Relaxed structures from a DFT study of interstitial Ag in ScAl7N8 (Cm)

They can include metastable forms and reference structures, such as a clean host or a free molecule. Learned potentials proposed many of the starting structures, and made any amorphous part.

A periodic cell (AgAl56N64Sc8, charge +1), relaxed in r2SCAN:
129
Lattice="-10.0372 -6.3218 -0.0035 10.0372 -6.3218 0.0035 0.0141 -6.3218 10.9645" pbc="T T T"
Sc -5.022 -9.473 0.002
N -2.948 -9.482 0.011
Al 0.045 -9.485 0.028
N 1.985 -9.475 0.022
Al -4.992 -6.314 0.031
N -3.031 -6.315 0.027
Sc 0.003 -6.316 0.008
N 2.069 -6.315 0.005
Al 5.058 -6.317 0.038
N 7.016 -6.32 0.03
Sc -5.011 -3.161 -0.001
N -2.936 -3.154 0.005
Al 0.041 -3.157 0.037
N 1.98 -3.156 0.025
Al 2.542 -11.074 0.942
Al -2.441 -11.045 0.942
Al -7.495 -7.88 0.941
Al -2.476 -7.919 0.93
Al 2.569 -7.884 0.931
Al 7.598 -7.914 0.948
Al -2.46 -4.714 0.936
Al 2.56 -4.745 0.937
N -0.561 -10.969 0.991
N -0.595 -7.999 0.972
N -5.615 -7.8 0.983
N 4.447 -7.813 0.983
N -5.616 -4.829 0.982
N 4.442 -4.822 0.982
N -0.577 -4.643 1
N -0.559 -1.67 0.997
Al -4.909 -11.053 2.713
N -3.024 -11.063 2.744
Al 5.019 -11.058 2.736
Al -5.021 -7.897 2.735
N -3.117 -7.916 2.734
Al 0.004 -7.94 2.703
Al 5.122 -7.899 2.72
N 7.011 -7.902 2.75
N -3.117 -4.721 2.732
Al 0.038 -11.055 2.754
N 1.949 -11.043 2.764
Al -9.997 -7.921 2.759
N -8.085 -7.916 2.763
N 1.96 -7.885 2.753
Al 0.039 -4.722 2.755
N 1.959 -4.734 2.762
N -5.625 -6.316 3.546
Al -2.582 -6.319 3.521
N 4.578 -6.313 3.462
Al 2.514 -12.64 3.645
Al -2.496 -9.485 3.634
N -0.609 -9.483 3.562
Al 7.551 -9.478 3.642
N -0.683 -6.307 3.615
Al 2.751 -6.263 3.551
N -0.603 -3.171 3.572
Al -2.443 -12.644 3.67
N -0.511 -12.645 3.672
Al -7.444 -9.484 3.663
N -5.529 -9.49 3.657
Al 2.59 -9.477 3.657
N 4.498 -9.465 3.659
Ag 0.938 -7.121 4.987
Al 0.041 -12.664 5.513
N -2.96 -12.643 5.482
N 2.013 -12.639 5.505
Sc 5.015 -12.632 5.483
N -7.926 -9.487 5.495
Al -4.964 -9.474 5.496
N -3.03 -9.507 5.478
Sc -0.037 -9.54 5.519
N 2.093 -9.464 5.505
Al 5.073 -9.478 5.491
N 6.986 -9.443 5.476
N -2.893 -6.298 5.494
N 2.714 -6.278 5.521
Sc 4.943 -6.31 5.495
Sc 0.031 -3.188 5.504
Al -1.027 -6.218 5.585
Al -2.47 -14.183 6.426
Al 2.576 -14.232 6.436
Al -2.491 -11.11 6.438
Al 2.57 -11.051 6.438
N -0.57 -14.151 6.467
N -0.592 -11.194 6.491
Al -7.334 -11 6.463
N 4.472 -10.968 6.479
N -5.466 -10.899 6.525
Al 7.402 -10.902 6.542
N 4.598 -8.052 6.531
N -5.559 -7.975 6.471
Al -2.601 -8.009 6.502
Al 2.765 -7.953 6.516
N -0.725 -7.838 6.501
N -0.76 -4.737 6.555
Al 0.043 -14.21 8.232
N 1.956 -14.208 8.239
Al -10.002 -11.078 8.235
N -8.091 -11.073 8.217
Al 0.045 -11.085 8.243
N 1.956 -11.07 8.242
Al 0.038 -7.869 8.226
N 1.951 -7.88 8.23
Al -4.916 -14.246 8.276
N -3.021 -14.237 8.267
Al 5.021 -14.241 8.266
Al -4.93 -11.029 8.269
N -3.032 -11.044 8.271
Al 5.006 -11.034 8.274
N 6.902 -11.025 8.319
N -3.113 -7.923 8.288
N -0.594 -12.646 9.041
N -5.65 -9.484 9.048
N -0.63 -6.318 9.019
Al 2.509 -15.804 9.132
Al -7.437 -12.634 9.131
N -5.516 -12.638 9.146
Al -2.473 -12.64 9.143
Al 2.581 -12.642 9.148
Al 7.522 -12.637 9.144
N -0.493 -9.472 9.146
Al 2.505 -9.473 9.141
N 4.38 -9.465 9.052
Al -2.409 -15.793 9.176
N -0.498 -15.807 9.159
N 4.491 -12.64 9.161
Al -2.408 -9.483 9.163
N -7.961 -12.638 10.952
Sc 0.01 -6.321 10.958

A periodic cell (AgAl56N64Sc8, charge +3), relaxed in r2SCAN:
129
Lattice="-10.0372 -6.3218 -0.0035 10.0372 -6.3218 0.0035 0.0141 -6.3218 10.9645" pbc="T T T"
N -2.956 -9.493 0.01
Al 0.036 -9.49 0.048
N 1.974 -9.479 0.031
Sc 4.997 -9.475 0.04
N -7.993 -6.325 0.011
Al 5.055 -6.333 0.05
N 7.009 -6.34 0.026
Sc 10.011 -6.332 0.012
N 1.981 -3.173 0.029
Sc 4.999 -3.175 0.023
N -3.09 -6.353 0.145
Al -5.055 -6.335 0.089
N -2.962 -3.163 0.055
Al 0.044 -3.166 0.065
Al -2.476 -11.07 0.955
Al 2.531 -11.076 0.957
N -0.597 -10.971 0.992
N -0.577 -7.975 0.975
Al -7.512 -7.897 0.955
Al -2.463 -7.943 0.971
Al 2.542 -7.884 0.964
Al 7.562 -7.914 0.988
N -5.64 -7.83 0.999
N 4.427 -7.801 1.021
N 4.429 -4.854 1.004
N -5.627 -4.83 1.004
Al 2.543 -4.769 0.958
Al -2.475 -4.73 0.988
N -0.585 -4.682 0.984
N -0.595 -1.687 1.003
Al 0.037 -11.037 2.733
Al -5.004 -7.885 2.737
N -3.095 -7.867 2.726
Al 0.045 -7.904 2.747
Al 0.023 -1.612 2.745
N -3.083 -11.091 2.786
N 1.931 -11.05 2.768
N -8.123 -7.912 2.763
N 1.942 -7.908 2.773
Al 5.045 -7.883 2.778
N 6.96 -7.887 2.804
Al -4.995 -4.759 2.753
N -3.087 -4.763 2.764
Al 5.037 -4.764 2.76
Al 0.03 -4.744 2.755
N 1.928 -4.742 2.764
Al -2.495 -9.45 3.532
N -0.621 -9.478 3.544
N -0.518 -12.64 3.645
Al 2.527 -12.645 3.618
Al -7.496 -9.486 3.628
N -5.603 -9.481 3.614
Al 7.521 -9.512 3.629
N -5.639 -6.327 3.551
Al -2.436 -6.322 3.649
N 4.416 -6.318 3.6
N -0.623 -3.173 3.575
Al -2.422 -12.648 3.698
Al 2.574 -9.482 3.654
N 4.481 -9.489 3.663
N -0.521 -6.329 3.673
Al 2.526 -6.32 3.657
N -3.19 -9.101 5.224
Al 0.149 -12.648 5.38
Al -5.135 -9.372 5.424
Sc 0.007 -15.776 5.495
Sc -4.957 -12.616 5.508
N 2.01 -12.643 5.494
Sc 5.027 -12.628 5.482
N 6.945 -9.617 5.457
N -7.951 -9.471 5.493
Sc 0.007 -9.479 5.47
N 2.072 -9.479 5.495
Al 4.988 -9.517 5.492
N -2.939 -6.282 5.47
Al 0.064 -6.309 5.503
N 2.02 -6.305 5.519
N -2.859 -12.763 5.595
Al -2.65 -14.47 6.374
Al 7.592 -11.109 6.441
Al -7.475 -11.039 6.439
Al 2.562 -11.043 6.443
Al 2.575 -7.909 6.434
Al -2.426 -7.775 6.41
Al 2.555 -14.219 6.453
N -0.676 -14.055 6.504
N -0.5 -11.192 6.513
N 4.423 -10.98 6.49
N -5.508 -10.898 6.5
N 4.479 -7.986 6.465
N -5.633 -7.948 6.495
N -0.559 -7.809 6.469
N -0.556 -4.811 6.467
Ag -2.925 -10.488 6.599
Al -1.635 -12.498 7.137
N -3.061 -14.24 8.232
N -8.063 -11.08 8.246
Al 5.058 -11.06 8.241
N 6.972 -11.069 8.242
N -3.064 -7.975 8.218
Al -4.988 -7.929 8.239
Al 0.057 -7.878 8.236
N 1.961 -7.9 8.244
Al 5.022 -7.936 8.245
Al 0.058 -4.777 8.234
Al 0.066 -14.274 8.264
N 1.932 -14.206 8.257
Al -5.056 -11.064 8.334
N 1.978 -11.083 8.271
Al 0.13 -10.992 8.302
N -3.121 -11.16 8.522
N -0.752 -12.635 8.896
N 4.418 -9.496 9.04
N -0.62 -6.329 9.021
Al 7.537 -12.659 9.14
N -5.648 -9.471 9.059
Al -2.426 -15.854 9.168
N -0.512 -15.823 9.152
Al 2.514 -15.806 9.157
Al -7.468 -12.662 9.164
N -5.546 -12.679 9.18
Al 2.621 -12.653 9.166
N 4.524 -12.657 9.163
Al -2.408 -9.481 9.24
N -0.506 -9.47 9.174
Al 2.543 -9.475 9.153
Al -2.653 -12.749 9.36
Sc -0.012 -12.646 10.914
N 2.047 -12.65 10.963

A periodic cell (AgAl28N32Sc4, charge +3), relaxed in r2SCAN with forces of up to 0.19 eV/Å left:
65
Lattice="-5.0116 6.3218 5.4805 5.0116 6.3218 -5.4805 -5.0257 6.3218 -5.484" pbc="T T T"
Sc -0.015 12.59 -10.903
Al 0.064 11.048 -8.222
N -0.683 9.398 -7.527
N -0.557 12.606 -7.4
Al -2.446 12.661 -7.346
Al -2.728 9.537 -7.185
Al -4.684 15.811 -5.58
N -2.955 6.347 -5.478
N 1.969 6.354 -5.461
Sc -0.016 9.451 -5.516
N 2.053 9.483 -5.465
Al -0.262 12.497 -5.532
Sc -4.916 12.613 -5.5
N -2.769 12.585 -5.49
N -2.747 15.894 -5.527
Al 0.028 6.372 -5.447
Al -5.026 9.489 -5.39
N -3.084 9.478 -5.387
N -0.592 7.842 -4.485
Al -2.475 7.897 -4.501
Al 2.545 7.93 -4.532
N -5.611 7.961 -4.508
N -5.616 11.008 -4.484
Al -2.466 11.023 -4.466
N -0.609 11.043 -4.457
Al -2.675 14.21 -4.527
N -4.74 14.327 -4.494
N -5.677 17.13 -4.507
Al -4.956 7.906 -2.755
N -3.073 4.714 -2.74
Al 0.002 4.814 -2.69
N 1.893 4.784 -2.687
N -3.067 7.906 -2.698
Al 0.023 7.891 -2.724
N 1.933 7.899 -2.724
N -3.053 11.036 -2.66
Al -4.957 11.053 -2.741
Al 0.071 11.05 -2.731
Al -4.698 14.128 -2.658
N -2.816 14.223 -2.61
Al -7.459 9.501 -1.957
N -5.596 9.474 -2.016
N -0.656 6.356 -1.896
N -0.558 12.587 -1.87
Al -2.386 3.211 -1.764
N -0.487 3.217 -1.773
Al -2.533 6.323 -1.81
Al -2.415 9.445 -1.793
N -0.487 9.478 -1.782
Al -7.428 12.633 -1.82
Al -2.43 12.582 -1.777
N -5.501 12.651 -1.816
N -3.214 6.197 -0.047
Sc -5.348 9.544 -0.04
N -3.07 9.418 0.062
Al -2.482 4.744 0.931
Al -3.519 7.703 0.886
N -5.43 7.759 0.99
Al -2.686 11.141 0.951
Al -7.41 11.167 0.97
N -5.54 11.232 1.025
Ag -1.635 9.016 1.602
N -3.048 4.777 2.744
N -3.117 7.9 2.768
Al -5.23 7.898 2.851

A periodic cell (AgAl28N32Sc4, charge +3), relaxed in r2SCAN:
65
Lattice="-5.0116 6.3218 5.4805 5.0116 6.3218 -5.4805 -5.0257 6.3218 -5.484" pbc="T T T"
Al -0.004 10.945 -8.388
N -0.691 12.657 -7.927
Al -2.552 12.635 -7.588
N -0.68 9.452 -7.484
Al -2.554 9.464 -7.385
Al -2.55 15.779 -7.378
Ag -0.449 12.345 -5.955
Sc -4.867 12.617 -5.555
N -2.689 12.579 -5.623
Al -4.978 9.539 -5.479
N -3.029 9.467 -5.51
Sc -0.07 9.456 -5.504
N 1.986 9.473 -5.526
Al -4.97 15.704 -5.476
N -3.026 15.746 -5.509
Sc 4.952 6.311 -5.448
Al -2.501 7.844 -4.57
Al 2.5 7.921 -4.614
N -5.66 8.07 -4.623
N -5.658 17.187 -4.633
N -0.629 7.773 -4.537
N -5.583 11.029 -4.523
Al -2.464 10.989 -4.499
N -5.589 14.212 -4.533
Al -2.394 14.207 -4.527
N -0.574 11.082 -4.286
Al -5.015 8.006 -2.895
N -3.131 4.716 -2.769
N 1.855 4.694 -2.811
Al -0.044 4.767 -2.787
Al -0.049 7.844 -2.781
N -3.129 7.893 -2.761
N 1.842 7.919 -2.811
Al -4.997 14.193 -2.754
N -3.084 14.212 -2.756
N -3.097 11.031 -2.735
Al -5.009 11.058 -2.738
Al -0.074 10.893 -2.516
N -5.696 9.484 -1.998
N -0.565 12.638 -1.979
Al -2.574 6.301 -1.866
N -0.677 6.306 -1.918
Al -2.517 12.626 -1.87
Al -2.521 3.181 -1.847
N -0.61 3.288 -1.761
N -0.6 9.349 -1.776
Al -2.512 9.428 -1.841
Al -7.443 12.627 -1.786
N -5.559 12.631 -1.832
N -3.125 6.268 0.047
Sc -5.074 9.416 -0.022
N -3.013 9.445 -0.047
N -8.03 12.614 -0.022
Al -4.989 12.611 0
N -3.025 12.624 -0.026
Al -2.411 4.633 0.873
Al -2.409 7.968 0.867
Al -2.514 11.003 0.863
Al -7.507 11.056 0.904
N -5.634 11.126 0.939
N -5.549 7.82 1.167
Al -4.304 6.352 1.617
N -3.171 4.829 2.675
N -3.176 7.781 2.671
Al -5.127 8.08 2.937

A periodic cell (AgAl56N64Sc8, charge -1), relaxed in r2SCAN with forces of up to 0.12 eV/Å left:
129
Lattice="-10.0372 -6.3218 -0.0035 10.0372 -6.3218 0.0035 0.0141 -6.3218 10.9645" pbc="T T T"
Sc -5.004 -9.481 0.001
Al 0.06 -9.474 0.031
N 2.023 -9.479 0.033
Al -4.965 -6.357 0.006
N -7.971 -6.328 0.001
N -3.028 -6.337 0.002
N 2.076 -6.321 0.028
Al 5.103 -6.29 0.039
N -2.974 -3.155 0.004
Al 0.04 -3.158 0.027
N 1.991 -3.158 0.043
Sc 4.98 -9.478 0.064
Al -2.447 -11.032 0.936
Al -7.454 -7.885 0.94
Al -2.456 -7.918 0.937
Al 7.594 -7.894 0.901
N 4.456 -7.723 0.934
N -5.596 -4.915 0.92
Al 2.589 -4.76 0.949
Al -2.454 -4.734 0.911
Al 2.574 -11.095 0.953
N -0.571 -10.952 0.986
N -0.577 -7.997 0.986
Al 2.588 -7.87 0.967
N -5.575 -7.827 0.99
N 4.471 -4.813 1.005
N -0.57 -4.66 0.954
N -0.563 -1.654 0.952
N -3.062 -11.067 2.749
Al 0.027 -11.049 2.741
Al -9.917 -7.885 2.687
N -8.037 -7.898 2.735
N -3.065 -7.887 2.747
Al 0.025 -7.907 2.742
N 7.016 -7.861 2.702
Al 5.088 -7.848 2.665
Al -4.993 -4.791 2.677
Al 0.117 -4.754 2.696
N 2.007 -4.752 2.749
N -3.021 -4.734 2.723
Al -4.976 -11.074 2.771
N 1.913 -11.075 2.754
Al -4.982 -7.886 2.769
N 1.91 -7.896 2.765
N 4.369 -9.44 3.132
N -0.401 -3.157 3.407
N -0.612 -9.48 3.55
Al 2.599 -9.488 3.549
Al 7.805 -9.415 3.484
N -0.523 -12.65 3.636
Al -2.428 -12.642 3.64
Al 2.532 -12.644 3.646
Al -2.502 -9.475 3.643
N -5.632 -6.331 3.554
Al -2.425 -6.311 3.648
N -0.508 -6.308 3.64
Al 2.54 -6.333 3.647
N 4.432 -6.334 3.571
Al -7.459 -9.482 3.666
N -5.528 -9.486 3.666
Ag 5.824 -9.961 4.848
N 7.778 -9.364 5.387
Al 0.014 -12.663 5.474
N 1.907 -12.717 5.453
N -2.912 -12.643 5.479
Sc 5.026 -12.472 5.526
N -7.962 -9.485 5.48
Al -4.979 -9.475 5.512
N -3.007 -9.492 5.494
Sc 0.06 -9.479 5.46
N 2.192 -9.529 5.545
Sc 9.945 -9.466 5.471
Sc 5.033 -6.419 5.513
N -2.875 -6.343 5.473
Al 0.015 -6.309 5.493
N 1.958 -6.296 5.481
Al 4.045 -9.691 6.109
Al 2.584 -14.255 6.417
Al -2.319 -14.17 6.429
Al -2.448 -11.07 6.412
Al -7.474 -11.03 6.411
N -5.571 -11.008 6.447
Al 7.631 -11.035 6.382
Al -2.449 -7.893 6.41
N -0.463 -14.063 6.539
N -0.525 -11.137 6.469
N -5.563 -7.978 6.455
N -0.536 -7.836 6.462
Al 2.398 -7.786 6.511
N -0.507 -4.869 6.502
Al 2.207 -11.286 6.603
N 4.24 -7.939 6.62
N 3.972 -11.332 6.895
N -3.079 -14.254 8.198
Al -9.955 -11.082 8.227
N -8.046 -11.077 8.249
Al -4.974 -11.054 8.221
N -3.055 -11.056 8.226
N 6.956 -11.039 8.213
Al -4.976 -7.915 8.224
N -3.059 -7.906 8.224
Al -4.983 -14.25 8.263
Al 0.1 -14.192 8.261
N 2.003 -14.199 8.265
Al -0.086 -11.076 8.303
Al 5.046 -11.108 8.332
Al -0.017 -7.885 8.257
N 1.874 -7.882 8.311
N 1.765 -11.091 8.414
N -0.665 -12.672 9.05
N -5.59 -9.493 9.045
N 4.375 -9.495 9.043
N -0.626 -6.304 9.022
Al -2.408 -15.808 9.113
N -0.482 -15.804 9.146
Al 2.566 -15.802 9.137
N -5.516 -12.657 9.147
Al -2.523 -12.668 9.116
Al 7.539 -12.625 9.099
Al -2.479 -9.469 9.148
N 4.543 -12.681 9.231
Al -7.434 -12.642 9.16
Al 2.626 -12.637 9.179
N -0.579 -9.461 9.168
Al 2.473 -9.494 9.158
Sc 0.014 -18.943 10.943
N -2.921 -15.798 10.94
Sc 0.03 -12.654 10.95
N 7.058 -12.614 10.964

A periodic cell (AgAl28N32Sc4, charge -1), relaxed in r2SCAN with forces of up to 0.22 eV/Å left:
65
Lattice="-5.0116 6.3218 5.4805 5.0116 6.3218 -5.4805 -5.0257 6.3218 -5.484" pbc="T T T"
Al -0.028 11.069 -8.194
N -0.619 9.505 -7.364
Al -2.508 9.504 -7.256
Al -2.426 12.668 -7.256
N -0.518 12.673 -7.242
Ag -3.963 16.467 -5.937
Al 0.006 6.402 -5.491
N 1.898 6.42 -5.502
N 2.082 9.505 -5.481
Sc -5.006 12.798 -5.454
N -2.828 6.35 -5.449
Al -4.982 9.494 -5.44
N -3.029 9.508 -5.413
Sc 0.016 9.513 -5.431
N -2.908 12.706 -5.433
Sc -5.038 18.8 -5.432
Al 2.572 7.926 -4.566
N -5.57 11.048 -4.564
N -0.575 7.838 -4.496
Al -2.447 7.908 -4.531
N -5.597 7.988 -4.537
Al -2.449 11.113 -4.524
Al -2.244 14.173 -4.481
N -0.577 11.163 -4.439
N -5.83 14.333 -4.415
N -6.054 17.49 -4.235
N -3.116 7.844 -2.768
Al -4.965 7.86 -2.803
Al -4.961 11.124 -2.807
N -3.1 11.129 -2.754
N -3.087 14.271 -2.766
N -3.071 4.738 -2.741
Al -0.007 7.902 -2.735
N 1.964 7.896 -2.73
Al -5.015 14.295 -2.749
Al 0.005 4.78 -2.598
Al -0.014 11.052 -2.616
N 1.845 4.78 -2.522
N -5.398 9.497 -2.076
Al -7.238 9.432 -1.975
N -0.813 9.402 -1.997
Al -2.652 9.475 -1.962
N -0.65 6.359 -1.888
N -0.682 12.665 -1.882
Al -2.459 3.17 -1.829
N -0.557 3.165 -1.794
Al -2.522 6.327 -1.832
Al -7.433 12.643 -1.798
N -5.53 12.669 -1.85
Al -2.539 12.685 -1.833
N -3.045 6.289 0.002
N -7.14 9.383 0
Sc -5.085 9.469 -0.01
N -2.923 9.512 0.001
Al -4.948 6.281 0.062
Al -1.015 9.618 0.124
Al -2.421 4.744 0.915
Al -2.673 7.836 1.035
Al -7.268 11.121 0.995
N -5.355 7.742 1.089
N -5.349 11.233 1.059
Al -2.841 11.217 1.086
N -2.991 4.738 2.73
Al -4.965 7.875 2.871
N -3.089 7.901 2.878

A periodic cell (AgAl56N64Sc8, charge -1), relaxed in r2SCAN with forces of up to 0.15 eV/Å left:
129
Lattice="-10.0372 -6.3218 -0.0035 10.0372 -6.3218 0.0035 0.0141 -6.3218 10.9645" pbc="T T T"
Sc 0 -12.555 0.028
N -2.909 -9.458 0.006
Sc 4.939 -9.509 0.008
Sc -0.014 -6.458 0.036
N -7.947 -6.32 0.007
Al -5 -6.321 0.007
N 2.169 -6.267 0.013
Al 5.04 -6.315 0.018
N 6.977 -6.335 0.003
N -2.936 -3.161 0.002
Al 0.018 -3.164 0.04
N 1.997 -3.143 0.021
Al -0.971 -9.346 0.178
Al -7.49 -7.888 0.941
Al 7.566 -7.93 0.939
Al -2.456 -4.715 0.942
Al 2.561 -4.731 0.948
Al -2.613 -11.15 1.022
Al 2.714 -11.136 0.974
Al 2.694 -7.871 0.967
N -5.579 -7.832 0.996
N 4.562 -7.756 1.038
N 4.475 -4.801 0.999
N -0.567 -4.65 0.994
N -0.568 -1.63 0.975
N -0.766 -10.974 1.063
Al -2.758 -7.749 1.091
N -5.462 -4.928 1.073
N -0.989 -7.803 1.266
Al 0.014 -11.016 2.747
N 1.929 -11.04 2.727
Al -10.008 -7.909 2.741
N 1.935 -7.92 2.743
Al 0.028 -4.727 2.746
N -3.137 -11.085 2.821
N -8.092 -7.914 2.754
Al -5.094 -7.886 2.813
Al 0.002 -7.905 2.783
Al 5.105 -7.878 2.774
N 7.005 -7.887 2.783
Al -4.927 -4.781 2.794
N -3.028 -4.764 2.792
Al 5.005 -4.759 2.785
N 1.946 -4.73 2.759
N -3.231 -7.876 2.898
Al 2.474 -12.625 3.649
N -0.649 -9.479 3.574
Al 2.593 -9.481 3.638
N -5.696 -6.304 3.58
Al 2.498 -6.333 3.639
N 4.379 -6.334 3.559
N -0.592 -3.149 3.565
Al -2.418 -12.645 3.682
N -0.506 -12.629 3.671
Al -7.494 -9.493 3.67
N -5.593 -9.5 3.688
Al -2.539 -9.474 3.669
N 4.521 -9.484 3.666
Al 7.567 -9.485 3.661
Al -2.412 -6.328 3.689
N -0.498 -6.309 3.712
Sc -0.01 -15.801 5.518
N -2.936 -12.648 5.49
Al 0.039 -12.643 5.526
N 1.976 -12.646 5.497
N -7.975 -9.49 5.489
Al -4.976 -9.489 5.514
N -3.023 -9.492 5.523
Sc 0.008 -9.488 5.49
N 2.075 -9.49 5.464
Al 5.058 -9.491 5.515
N 7.021 -9.486 5.517
Sc -4.999 -6.317 5.477
N -2.932 -6.328 5.5
Al 0.056 -6.333 5.52
N 1.997 -6.337 5.494
Sc 5.027 -6.343 5.476
Al -2.448 -14.205 6.438
Al 2.569 -14.235 6.407
Al -7.475 -11.071 6.398
Al -2.431 -11.085 6.429
Al 2.541 -11.056 6.421
Al 7.592 -11.093 6.434
N -5.591 -10.994 6.445
N -5.582 -7.988 6.444
Al -2.431 -7.89 6.431
Al 2.549 -7.927 6.421
N -0.572 -14.112 6.493
N -0.556 -11.153 6.479
N 4.417 -10.972 6.461
N 4.425 -8.008 6.463
N -0.551 -7.817 6.484
N -0.567 -4.865 6.456
N 2.01 -14.25 8.211
N -3.139 -14.213 8.219
N -8.071 -11.086 8.207
Al -4.893 -11.085 8.178
N -3.02 -11.073 8.221
N 1.949 -11.088 8.238
Al 5.006 -11.077 8.215
N 6.887 -11.105 8.21
Al -4.9 -7.899 8.187
N -3.011 -7.901 8.231
N 1.953 -7.893 8.241
Al 5.011 -7.912 8.219
Al 0.026 -4.767 8.215
Al 0.006 -14.229 8.3
Al 0.03 -11.087 8.255
Al 0.038 -7.89 8.253
N -0.756 -15.896 8.94
N -5.399 -9.496 8.903
Al 2.813 -15.889 8.982
Al -2.574 -15.83 8.998
N -0.642 -12.622 9.042
N 4.397 -9.493 9.024
Al 2.597 -12.661 9.146
N 4.511 -12.666 9.132
Al -7.455 -12.638 9.136
N -5.546 -12.637 9.128
Al -2.5 -12.648 9.129
Al 7.55 -12.642 9.128
Al 2.502 -9.493 9.128
N -0.598 -6.322 9.053
Al -2.436 -9.49 9.152
N -0.504 -9.481 9.151
Ag 1.057 -15.102 10.428
N 2.849 -15.951 10.919
N -3.091 -12.601 10.948
Sc 5.032 -9.482 10.949

A periodic cell (AgAl28N32Sc4, charge -1), relaxed in r2SCAN with forces of up to 0.15 eV/Å left:
65
Lattice="-5.0116 6.3218 5.4805 5.0116 6.3218 -5.4805 -5.0257 6.3218 -5.484" pbc="T T T"
Al 0.003 11.126 -8.151
Al -2.629 12.69 -7.419
Al -2.528 9.512 -7.273
N -0.635 9.572 -7.304
N -0.728 12.666 -7.307
Sc -4.981 6.362 -5.455
N -3.218 9.385 -5.527
N 2.253 9.513 -5.452
N -2.976 12.68 -5.487
Al -4.943 15.932 -5.452
N -2.915 6.37 -5.445
Al 0.032 6.392 -5.419
N 1.975 6.361 -5.403
Sc 0.086 9.781 -5.378
Al -1.103 12.474 -5.369
N -3.052 15.908 -5.446
N -0.542 7.941 -4.546
Al 2.565 7.939 -4.513
Al -2.433 7.97 -4.55
N -5.593 17.365 -4.45
N -5.612 7.974 -4.429
Al -3.024 10.924 -4.407
N -5.332 10.95 -4.413
Al -2.716 14.342 -4.444
N -5.319 14.467 -4.382
N -1.218 10.896 -4.308
Al 0.064 4.753 -2.787
Al 0.053 8.001 -2.785
Al -0.021 11.167 -2.838
N 1.935 4.736 -2.743
N -3.061 4.807 -2.69
Al -5.001 7.905 -2.668
N -3.053 7.95 -2.705
N 1.927 7.989 -2.734
Al -5.051 11.072 -2.561
Al -4.954 14.331 -2.579
N -3.088 14.289 -2.594
N -3.208 11.084 -2.506
N -0.433 6.367 -2.087
N -0.529 3.202 -1.855
Al -2.316 6.388 -1.896
N -0.634 12.677 -1.888
Al -2.416 3.223 -1.8
Al -7.509 9.51 -1.782
N -5.641 9.458 -1.847
Al -2.411 9.53 -1.79
N -0.495 9.543 -1.792
Al -7.442 12.688 -1.789
N -5.555 12.722 -1.774
Al -2.519 12.672 -1.771
N -2.122 6.485 -0.055
Al -0.061 3.098 0.007
Sc -0.088 6.4 -0.026
N -2.862 9.505 0.048
Sc -4.977 9.404 0.063
Ag -4.008 6.33 0.762
N -5.571 11.156 0.942
Al -2.259 4.72 0.98
Al -2.154 8.074 0.99
Al -7.447 11.13 0.955
Al -2.442 11.095 0.957
N -5.849 7.864 1.06
N -3.035 7.926 2.727
N -2.942 4.771 2.824
Al -5.024 7.899 2.754
